{"formula": "*CF2O → *CF2 + *O over Ir(100)", "xc": "optB88-vdW//rev-vdW-DF2", "remark": "not checked against measurements", "reaction energy (each species adsorbed separately) [eV]": -0.25}
{"formula": "reaction MoH2Cp2* + O* → MoH2(cyclo[CCHCHCHCH])(Cp)* + OH* on Mo(110)", "xc": "r2SCAN+rVV10//rev-vdW-DF2", "remark": "this method puts whole depositions too far uphill; an adsorbate's ring lies on the surface, and has nearly left its metal", "reaction energy (each species adsorbed separately) [eV]": 0.32}
{"formula": "HCOOH* → HCO* + OH* step on acac-precovered Ru(10-15) (1.8 acac nm⁻²)", "case": "1.69 nm² cell, acac: acetylacetonate", "xc": "optB88-vdW//rev-vdW-DF2", "remark": "not checked against measurements", "reaction energy (each species adsorbed separately) [eV]": -0.96}
{"formula": "elementary step *CH3I → *CH3 + *I on the Si/Ti-terminated (131) facet of TiSi2 (C54 structure, a < b < c)", "xc": "RPBE//rev-vdW-DF2", "remark": "not checked against measurements", "reaction energy (each species adsorbed separately) [eV]": -1.37}
{"formula": "hydroxylated wurtzite ZnO(0001) with 5.6×10¹⁴ cm⁻² bridging OH groups", "case": "reaction OH* + phenol → OPh* + H2O (surface group's replacement), 1.08 nm² cell", "xc": "RPBE//r2SCAN+rVV10", "remark": "not checked against measurements; the polar slab has an unscreened field; the product isn't quite the equation's", "reaction energy (from the separated reactants to the separated products) [eV]": 0.20, "reaction energy (from the separated reactants to the adsorbed products, before desorption) [eV]": -0.56, "desorption energy of the gaseous product [eV]": 0.76}
{"formula": "ZnSnO3 (amorphous)", "case": "reaction Zn-O + HF → Zn-F + H-O of one molecule with one Zn-O bond, at one 2.07 Å bond picked for a low transition state, with the attacked Zn bonded to 4 O, and the leaving O to 3 Zn and 1 Sn at angles of 97°, 111° and 125° to the bond", "xc": "r2SCAN on r2SCAN+rVV10 geometries", "remark": "the same calculation in r2SCAN+rVV10 missed its lab check on reaction energies; a learned potential made the glass; other bonds change too; the search is unsure in glasses with a metal; the molecule falls apart with no barrier; includes a lasting rearrangement of the glass", "reaction energy (from the free gas and the empty glass, negative if favourable) [eV]": -0.49}
{"formula": "otherwise H-terminated Si(110)", "case": "reaction AsH2* + H* → AsH* + H2(g) (elimination from an adsorbed fragment; the group's H leaves with the other site's H) at two bonded surface atoms (Ge-AsH2 and Ge-H), 1.25 nm² cell", "xc": "RPBE//r2SCAN+rVV10", "remark": "not checked against measurements; the path's product lies well above the lowest", "reaction energy (to the separated products) [eV]": 1.51, "reaction energy (to the adsorbed products, before desorption) [eV]": 1.53, "desorption energy of the gaseous product [eV]": -0.02}
{"formula": "Ge(001)-(2×1):Cl surface, apart from the reacting sites", "case": "reaction F* + H* → HF(g) (recombinative desorption) at the two atoms of one dimer (Ge-F and Sn-H), 2.56 nm² cell", "xc": "HSE06-D3(BJ)//r2SCAN+rVV10", "remark": "not checked against measurements", "reaction energy (to the separated products) [eV]": 1.00, "reaction energy (to the adsorbed products, before desorption) [eV]": 0.48, "desorption energy of the gaseous product [eV]": 0.52}
{"formula": "amorphous Na2Si2O5", "case": "reaction Na-O + H2 → Na-H + H-O of one molecule with one Na-O bond, mean over 2 typical bonds", "xc": "rev-vdW-DF2 on r2SCAN+rVV10 geometries", "remark": "the same calculation in r2SCAN+rVV10 missed its lab check on reaction energies; a learned potential made the glass; the search is unsure in glasses with a metal; many such bonds gave no path; at some sites the attacked bond doesn't fully break; at some sites it includes a lasting rearrangement of the glass", "reaction energy (from the free gas and the empty glass, negative if favourable) [eV]": 1.61}
{"formula": "CCHCHCC(a) → CCHCHC(a) + C(a), RuAl(110), Al/Ru termination", "xc": "r2SCAN+rVV10//rev-vdW-DF2", "remark": "not checked against measurements; the slab's lower magnetic state isn't used", "reaction energy (each species adsorbed separately) [eV]": -0.25}
{"formula": "Ni(CH2CHCH2)* + H* → Ni* + CH3CHCH2* step on the Al-terminated (100) facet of NiAl", "xc": "rev-vdW-DF2", "remark": "this method puts whole depositions too far uphill", "reaction energy (each species adsorbed separately) [eV]": 0.28}
{"formula": "surface reaction Al(CH2CHCH2)(C2H5)_ads → Al(CH2CHCH2)_ads + C2H5_ads on Ni2Al3(10-11), Al termination", "xc": "optB88-vdW//rev-vdW-DF2", "remark": "this method puts whole depositions too far uphill", "reaction energy (each species adsorbed separately) [eV]": -0.18}
{"formula": "amorphous SiO2 with 4.1 OH groups per square nanometer", "case": "reaction O-H* + O-SiI3* → (O)2SiI2* + HI (later ligand exchange; following O-H* + SiI4 → O-SiI3* + HI; the grafted Si is bonded to one O of the surface), 1.45 nm² cell", "xc": "HSE06-D3(BJ)//r2SCAN+rVV10", "remark": "not checked against measurements; one patch of a glass that a learned potential made", "reaction energy (to the separated products) [eV]": 0.58, "reaction energy (to the adsorbed products, before desorption) [eV]": 0.13, "desorption energy of the gaseous product [eV]": 0.46}
{"formula": "fluorinated bixbyite In2O3(111), with 10.1 F per nm²", "case": "etch step *InF4 + HCl(g) → *InF4-Cl + H (on 1 F) (HCl splitting its H-Cl bond), 1.78 nm² cell", "xc": "rev-vdW-DF2//r2SCAN+rVV10", "remark": "not checked against measurements; other bonds change too; the product isn't quite the equation's; the surface has many forms, and lower ones may exist", "reaction energy (from the separated reactants to the product) [eV]": -0.67}
{"formula": "reaction ZrI4* + AlH2* → AlH2I* + ZrI3* on D0₂₃-structured ZrAl3(110) with Al termination", "xc": "optB88-vdW//rev-vdW-DF2", "remark": "this method puts whole depositions too far uphill", "reaction energy (each species adsorbed separately) [eV]": 0.01}
{"formula": "Ni(111) with its terrace covered by 1.2 Cl per nm²", "case": "etch step *NiCl + *Cl → NiCl2(g) (the Ni is an adatom, and takes Cl from the terrace), 0.83 nm² cell", "xc": "rev-vdW-DF2//r2SCAN+rVV10", "remark": "not checked against measurements; the open-shell product is less sure", "reaction energy (to the separated products) [eV]": 2.96, "desorption energy of the gaseous product [eV]": 3.11}
{"formula": "AlH2(acac)* → AlH(acac)* + H* step on the (111) facet of Pt", "case": "acac: acetylacetonate", "xc": "r2SCAN+rVV10//rev-vdW-DF2", "remark": "this method puts whole depositions too far uphill; a pose with a barely broken bond is lower", "reaction energy (each species adsorbed separately) [eV]": -3.08}
{"formula": "otherwise clean Si(001)-2×1 with its in-plane lattice constant strained by +1.5%", "case": "reaction SiH2Cl* → SiHCl* + H* (decomposition of an adsorbed fragment; the group's H moves to a surface Si atom that is two bonds from its site) at the two atoms of one dimer (Si-SiH2Cl and Si-Cl), 2.44 nm² cell", "xc": "rev-vdW-DF2//r2SCAN+rVV10", "remark": "not checked against measurements; a bare dimer is flat rather than buckled in some state; on this stretched face a flat dimer may be lower; the reference surface relaxed to a lower form", "reaction energy (to the product, at the best site found) [eV]": -0.77}
{"formula": "amorphous silicon oxycarbide with 9% C and no H (modelled as Si42C10O64)", "case": "reaction Si-O + H2S → Si-SH + H-O of one molecule with one Si-O bond, at one 1.67 Å bond picked for a low transition state and for a low product, with the attacked Si bonded to 4 O, and the leaving O to 2 Si at an angle of 133° to the bond", "xc": "r2SCAN on r2SCAN+rVV10 geometries", "remark": "the same calculation in r2SCAN+rVV10 missed its lab check on reaction energies; the glass is a bond-switching model", "reaction energy (from the free gas and the empty glass, negative if favourable) [eV]": -0.63}
{"formula": "reaction Al(C2H5)2(hfac)* → Al(C2H5)(hfac)* + C2H5* on Al/Cu-terminated η2-CuAl(001) (axes b < c < a)", "case": "hfac: hexafluoroacetylacetonate", "xc": "optB88-vdW//rev-vdW-DF2", "remark": "this method puts whole depositions too far uphill", "reaction energy (each species adsorbed separately) [eV]": -0.70}
{"formula": "hydrogenated amorphous silicon carbon nitride (SiCN:H) with 21 at.% H (model composition Si46N32C26H28)", "case": "reaction Si-N + HCl → Si-Cl + H-N of one molecule with one Si-N bond, at one 1.79 Å bond picked for a low product, with the attacked Si bonded to 1 H and 3 N, and the leaving N to 3 Si at angles of 89° and 120° to the bond", "xc": "r2SCAN on r2SCAN+rVV10 geometries", "remark": "the same calculation in r2SCAN+rVV10 missed its lab check on reaction energies; the glass is a bond-switching model; this glass's gap and easiest reactions may be those of defects", "reaction energy (from the free gas and the empty glass, negative if favourable) [eV]": -1.18}
{"formula": "As2Se3 (amorphous)", "case": "reaction As-As + HCl → As-Cl + H-As of one molecule with one As-As bond, mean over 3 typical bonds", "xc": "PBE0-D3(BJ) on r2SCAN+rVV10 geometries", "remark": "the same calculation in r2SCAN+rVV10 missed its lab check on reaction energies; a learned potential made the glass; many such bonds gave no path; at some sites the attacked bond doesn't fully break", "reaction energy (from the free gas and the empty glass, negative if favourable) [eV]": 0.24}
{"formula": "the reaction TaCp(NH)* → Ta(NH)* + (Cp)* on N-terminated ε-TaN(10-11)", "xc": "r2SCAN+rVV10//rev-vdW-DF2", "remark": "this method puts whole depositions too far uphill", "reaction energy (each species adsorbed separately) [eV]": 0.78}
{"formula": "the reaction Mo(CH3C(CH2)(CH3)N)((CH3)3CN)* → Mo((CH3)3CN)* + CH3C(CH2)(CH3)N* on Mo/Si-terminated tetragonal MoSi2(110)", "xc": "rev-vdW-DF2", "remark": "this method puts whole depositions too far uphill", "reaction energy (each species adsorbed separately) [eV]": 0.66}